formula  symmetry  functional  E_f (RPA) [eV/atom]  RPA cohesive energy [eV/atom]
Sc3Ir3SiP2  P-62m  the RPA on formation and cohesion (on r²SCAN's orbitals)  -1.27  6.24
kotoite-type Mg₃(BO₃)₂  -  the RPA on formation and cohesion (on r²SCAN's orbitals)  -2.95  5.68